Simulation summary

An O atom (bonded to 2 Ga and 1 Zn at 1.83 to 2.07 Å) in amorphous Ga-Zn oxide (Ga:Zn = 1:5) (defect-free, quenched sample 7) was studied in LAK on r2SCAN geometries (remark: such values missed their lab check; a learned potential made the glass), where its ¹⁷O QCC (C_Q) equals 5.16 MHz. polar orthorhombic ZrO$_{2}$ (space group 29) with cation-site Mg at 6.25% and compensating O vacancies on 3.12% of the O sublattice ((001) film at 0% biaxial strain, one quasi-random Zr30Mg2O62 cell, lowest unconstrained path found for polarization reversal in 32 formula units) was studied in DFT-PBEsol (remark: not checked against measurements; the polar phase is strongly distorted; its saddle is one of uniform reversal), where its energy barrier to polarisation reversal, ΔE$_{b}$ equals 12.2 meV per formula unit. Within HSE06-D3(BJ)//r2SCAN+rVV10, the reaction SiHCl2* → SiHCl* + Cl* (decomposition of an adsorbed fragment; the group's Cl moves to a surface Ge atom that is bonded to its site, and its Si atom bonds to a surface Ge atom that is bonded to its site) at neighbouring atoms of two dimers in one row (Ge-SiHCl2 and Ge-H) on otherwise bare Ge(001)-(2×1) (2.56 nm² cell) (remark: not checked against measurements; a state with two lone dangling bonds may have a lower, spin-polarized form; the reference surface relaxed to a lower form) is found to have a reaction energy ΔE of 0.35 eV. Within PBE0-D3(BJ) on r2SCAN+rVV10 geometries, the reaction Si-O + H2S → Si-SH + H-O of one molecule with one Si-O bond in Si$_{42}$C$_{10}$O$_{64}$ model of amorphous silicon oxycarbide containing 9 at.% carbon and no hydrogen (at one 1.67 Å bond picked as typical, with the attacked Si bonded to 3 O and 1 C, and the leaving O to 2 Si at an angle of 131° to the bond) (remark: the glass is a bond-switching model; the highest of 2 saddles) is found to have a computed Γ-point band gap of the cell at the transition state of 5.37 eV.